Computed values

ordered SrPt2Ga0.5Al1.5 (No. 21) was studied in r²SCAN, where its N(E) within ~0.4 eV of EF equals 0.441 states/eV per atom. Within r²SCAN, the point defect V(Ga) (q = 0) in GaBaGeH (No. 156) (supercell of 36 atoms) is found to have a mean outward NN displacement Δr around the defect of 0.522 Å and a largest atomic shift in the host crystal of 0.522 Å. Within PET-OMAD-S (machine-learned potential), ordered Au2Sn0.5Si0.25Ge0.25Sb (No. 12) (remark: doubtful: it relaxed to a cell whose proportions differ from the given one's by over 8%) is found to have a maximum zone-centre phonon frequency ω_max of the modelled cell of 259.1 cm^-1. MgRa2F6 (No. 139) was studied in DD-RSH-CAM, where its theoretical largest Eg near the Fermi energy equals 11.96 eV and its theoretical HOMO-LUMO energy gap ΔEHL equals 11.96 eV.